First-principles data

Within DFT-r2SCAN, RbInP2O7 in P2_1/c is found to have a one-dimensional r.m.s. amplitude of vibration of rubidium atoms at 298 K of 0.136 Å, a one-dimensional r.m.s. amplitude of vibration of indium atoms at 298 K of 0.078 Å, a one-dimensional r.m.s. amplitude of vibration of phosphorus atoms at 298 K of 0.084 Å and a one-dimensional r.m.s. amplitude of vibration of oxygen atoms at 298 K of 0.121 Å.
BiGeTe3 in C2/m was studied in r²SCAN+rVV10, where its one-dimensional r.m.s. amplitude of vibration of bismuth atoms at 298 K equals 0.126 Å, its one-dimensional r.m.s. amplitude of vibration of germanium atoms at 298 K equals 0.143 Å and its one-dimensional r.m.s. amplitude of vibration of tellurium atoms at 298 K equals 0.121 Å.